DFT (r2SCAN) run on SiGe in P63/mmc (remark: doubtful: it includes the strain energy of another functional's geometry) finished: relative energy E_rel (reference: R3 structure) = 445.7 meV atom⁻¹
DFT (LDA) run on CSi5 in No. 156, constrained to the Ge5C lattice finished: density of electronic states g(E) within roughly 0.2 eV on either side of the Fermi level = 0.070 states/eV per atom